Calculated properties

NbSe₂Br₂ (space group #2) by HSE06+D3(BJ) => formation energy from the elements -1.0 eV atom⁻¹
Sr₂IrZnC (space group #123) by MACE-MPA-0 (machine-learned potential) => formation energy from the elements -0.2 eV atom⁻¹
CdZn₄SeTe₄ (space group #160) by DFT-LDA => formation energy from the elements -0.3 eV atom⁻¹
AgAuSn₄ (space group #123) by HSE => formation energy from the elements 0.0 eV atom⁻¹
K₄AuICl₂ (space group #10) by DFT-LDA (remark: doubtful: it includes the strain energy of another functional's geometry) => formation energy from the elements -1.5 eV atom⁻¹
WTiMoS₆ (space group #156) by MS-B86bl (remark: doubtful: it includes the strain energy of another functional's geometry) => formation energy from the elements -0.8 eV atom⁻¹
K₂MnCl₄Br₂ (space group #139) by MACE-MPA-0 (machine-learned potential) => formation energy from the elements -1.5 eV atom⁻¹
YSc5Se3S3 (space group Cm) by PET-OMat-S (machine-learned potential) => formation energy from the elements -1.8 eV atom⁻¹
ordered Mg₀.₈Hg₀.₂Te (space group #160) by GGA-PBEsol => formation energy from the elements -0.7 eV atom⁻¹
Y₂PtZn (space group #38) by r²SCAN => formation energy from the elements -0.9 eV atom⁻¹
W4Cu (space group I4/mmm) by MACE-MPA-0 (machine-learned potential) => formation energy from the elements 0.2 eV atom⁻¹
Ta₂TiN₃ (space group #38) by OFR2 (remark: doubtful: it includes the strain energy of another functional's geometry) => formation energy from the elements -1.5 eV atom⁻¹
CdHg3Tl4Cl4 (space group I-42m) by r²SCAN => formation energy from the elements -0.7 eV atom⁻¹
Sr₂Cu₃Ge (space group #166) by r²SCAN => formation energy from the elements -0.1 eV atom⁻¹
V3TiRh2 (space group P4mm) by r²SCAN => formation energy from the elements -0.4 eV atom⁻¹
Sr₂Ca₂Bi₂S (space group #139) by rev-vdW-DF2 => formation energy from the elements -1.3 eV atom⁻¹
In₅GaNP₄As (space group #146) by GGA-PBEsol => formation energy from the elements -0.2 eV atom⁻¹
AgAlSnTe₄ (space group #82) by PET-OMat-S+D3(BJ) (machine-learned potential) => formation energy from the elements -0.2 eV atom⁻¹
BaAlGaO₄ (space group #9) by MACE-MPA-0 (machine-learned potential) => formation energy from the elements -2.8 eV atom⁻¹
MgHgSn₂As₂P₂ (space group #5) by MACE-MPA-0 (machine-learned potential) => formation energy from the elements -0.1 eV atom⁻¹
gallium niobate (space group #119) by SCAN+rVV10 => formation energy from the elements -2.6 eV atom⁻¹
HfTiCu₄In₂ (space group #123) by r²SCAN => formation energy from the elements -0.2 eV atom⁻¹
HfTaNbC₃ (space group #156) by TPSS (remark: doubtful: it includes the strain energy of another functional's geometry) => formation energy from the elements -0.8 eV atom⁻¹
YGaF₆ (space group #225) by DFT-LDA => formation energy from the elements -3.6 eV atom⁻¹